DFT results

We ran HSE06 on a Mo_i center in diamond cubic Si (energetically preferred configuration in each charge state) and found that its change in formation energy at a hydrostatic volume change of -1.5% (charge +1, Fermi level at the valence band top) is 48 meV, its change in formation energy at a hydrostatic volume change of +1.5% (charge +1, Fermi level at the valence band top) is -44 meV, its change in formation energy at -2% biaxial strain in the (001) plane in the most favourable orientation (charge +1, Fermi level at the valence band top) is 177 meV, its change in formation energy at +2% biaxial strain in the (001) plane in the most favourable orientation (charge +1, Fermi level at the valence band top) is 97 meV, its change in formation energy at -1% strain under uniaxial stress along [110] in the most favourable orientation (charge +1, Fermi level at the valence band top) is 90 meV and its change in formation energy at +1% strain under uniaxial stress along [110] in the most favourable orientation (charge +1, Fermi level at the valence band top) is 19 meV.
We ran HSE06 on the O_C–As_Si center in 4H-SiC (energetically preferred configuration in each charge state) (remark: not checked against measurements) and found that its change in formation energy at a hydrostatic volume change of -1.5% (charge +1, Fermi level at the valence band top) is 85 meV, its change in formation energy at a hydrostatic volume change of +1.5% (charge +1, Fermi level at the valence band top) is -83 meV, its change in formation energy at -2% biaxial strain in the (001) plane (charge +1, Fermi level at the valence band top) is 360 meV, its change in formation energy at +2% biaxial strain in the (001) plane (charge +1, Fermi level at the valence band top) is -244 meV, its change in formation energy at -1% strain under uniaxial stress along [100] in the most favourable orientation (charge +1, Fermi level at the valence band top) is 27 meV and its change in formation energy at +1% strain under uniaxial stress along [100] in the most favourable orientation (charge +1, Fermi level at the valence band top) is -84 meV.